Ta6Si5 (No. 72)
functional: r2SCAN
shear modulus: 118 GPa
Young's modulus: 300 GPa

yttrium monoaluminate (No. 62), (100) slab
functional: r²SCAN+rVV10
surface energy: 1.92 J/m2